Q: What does DFT-LDA give for a (010)-oriented surface of AsIn3NSb (Cm) (8.2 Å thick film)?
A: The conduction band minimum below the vacuum level is 4.3 eV.

Q: What does HISS give for Se substituting for Br in a sheet of CaOBr (1 in 8) (remark: doubtful)?
A: The conduction band minimum below the vacuum level is 5.9 eV.

Task: estimate the optB88-vdW result for a (001)-oriented surface of O3Sr2Zn (C2/c) (11.8 Å thick film).
Answer: conduction band minimum below the vacuum level 2.6 eV

Q: What does mTASK give for a (001)-oriented surface of GeSi5 (P2/c) (12.3 Å slab, dangling bonds saturated with H) (remark: doubtful: the cells may differ in a second way, such as a distortion that only some of them made, so their differences needn't come from the stated change)?
A: The conduction band minimum below the vacuum level is 3.2 eV.

Q: What does HSE03 give for a thin (110)-oriented layer of lead hexafluorozirconate (≈9 Å thick, F → Br substitution at the outermost F sites)?
A: The conduction band minimum below the vacuum level is 3.4 eV.

Task: estimate the r2SCAN meta-GGA result for a (11-20)-oriented surface of AlBNP (P3m1) (7.9 Å thick film).
Answer: conduction band minimum below the vacuum level 3.2 eV

Task: estimate the HSE12s result for a (101)-oriented surface of AuLaO (P4/nmm) (10.6 Å thick film).
Answer: conduction band minimum below the vacuum level 3.3 eV

Task: estimate the EV93 result for a (10-10)-oriented surface of CdMgS3Zn (P63mc) (10.3 Å thick film).
Answer: conduction band minimum below the vacuum level 3.5 eV

Task: estimate the GGA-PBEsol result for a (11-20)-oriented surface of Cd5SSe3Te (R3m) (4.3 Å thick film).
Answer: conduction band minimum below the vacuum level 3.7 eV

Q: What does GGA-PBEsol give for a (100)-oriented surface of CaCl2I2Rb2 (I4/mmm) (13.3 Å thick film)?
A: The conduction band minimum below the vacuum level is 1.7 eV.

Q: What does HISS give for a (010)-oriented surface of AuSbSe3Sr (P21/m) (4.0 Å thick film) (remark: doubtful)?
A: The conduction band minimum below the vacuum level is 4.9 eV.

Task: estimate the DFT-LDA result for a (001)-oriented surface of scandium(III) telluride (Fddd) (6.1 Å thick film).
Answer: conduction band minimum below the vacuum level 4.5 eV

Task: estimate the r2SCAN meta-GGA result for a (100)-oriented surface of AuCl2K (C2/m) (12.2 Å thick film).
Answer: conduction band minimum below the vacuum level 2.5 eV

Q: What does GGA-PBEsol give for a (100)-oriented surface of lithia (P42/mnm) (10.7 Å thick film)?
A: The conduction band minimum below the vacuum level is 1.1 eV.

Task: estimate the r²SCAN+D3(BJ)-ATM result for a (010)-oriented surface of double perovskite Ca2O6OsSc (8.4 Å thick film) (remark: not the ground state).
Answer: conduction band minimum below the vacuum level 4.1 eV

Q: What does rev-vdW-DF2 give for an ultrathin sheet of HfI6Na2 (R-3) (3-layer stack)?
A: The conduction band minimum below the vacuum level is 4.3 eV.

Task: estimate the GGA-PBEsol result for a (001)-oriented surface of ClF2NaSn (P21/m) (7.7 Å thick film).
Answer: conduction band minimum below the vacuum level 2.4 eV

Q: What does HSE06 hybrid DFT give for the (101) surface of Zr2TiO6 (P42/mnm) (8.5 Å film)?
A: The conduction band minimum below the vacuum level is 3.3 eV.

Task: estimate the r2SCAN meta-GGA result for a (010)-oriented surface of HgS2Te3Zn4 (Cm) (6.2 Å thick film).
Answer: conduction band minimum below the vacuum level 3.6 eV

Task: estimate the DFT-LDA result for a (11-20)-oriented surface of AsBr6KLi2 (R-3) (13.4 Å thick film).
Answer: conduction band minimum below the vacuum level 4.3 eV

Task: estimate the TM result for a (111)-oriented surface of vacancy-ordered double perovskite rubidium hafnium chloride (Fm-3m) (5.8 Å thick film).
Answer: conduction band minimum below the vacuum level 2.6 eV

Q: What does HSE06 hybrid DFT give for a (100)-oriented surface of Ca2O3Zn (Immm) (9.7 Å thick film)?
A: The conduction band minimum below the vacuum level is 1.7 eV.

Q: What does HISS give for a sheet of GaSF (R3m) (1 layer) (remark: doubtful)?
A: The conduction band minimum below the vacuum level is 2.9 eV.

Task: estimate the HSEsol result for the (11-20) surface of KLi2LuSb2 (P-3m1) (4.6 Å film).
Answer: conduction band minimum below the vacuum level 2.5 eV

Task: estimate the r2SCAN meta-GGA result for a (11-20)-oriented surface of Al2As5BIn2 (R3m) (8.0 Å thick film).
Answer: conduction band minimum below the vacuum level 4.0 eV

Task: estimate the HSE12 result for the (110) surface of SnPo (F-43m) (12.7 Å film) (remark: doubtful: this k-mesh is coarse for a metal).
Answer: conduction band minimum below the vacuum level 4.2 eV

Q: What does rVV10 give for a sheet of H3OBr (R3m) (3 layers) (remark: doubtful)?
A: The conduction band minimum below the vacuum level is 3.8 eV.

Task: estimate the GGA-PBEsol result for a thin (001)-oriented layer of zirconium(IV) sulfide (≈13 Å thick, S → O substitution at the outermost S sites).
Answer: conduction band minimum below the vacuum level 4.8 eV

Q: What does r2SCAN meta-GGA give for a (100)-oriented surface of CsCu5Se3 (Pmma) (19.8 Å thick film)?
A: The conduction band minimum below the vacuum level is 4.1 eV.

Q: What does BEEF-vdW give for a (010)-oriented surface of CrGe2LiO6 (C2/c) (8.5 Å thick film)?
A: The conduction band minimum below the vacuum level is 4.6 eV.

Task: estimate the HSE12s result for a (010)-oriented surface of Al2As2GaSb (Imm2) (12.4 Å thick film).
Answer: conduction band minimum below the vacuum level 3.9 eV

Task: estimate the r2SCAN meta-GGA result for a (100)-oriented surface of ClCsO2 (Cmcm) (12.9 Å thick film).
Answer: conduction band minimum below the vacuum level 2.0 eV